[r²SCAN] Ti5Co6Zn [#71]: formation energy from the elements = -0.4 eV per atom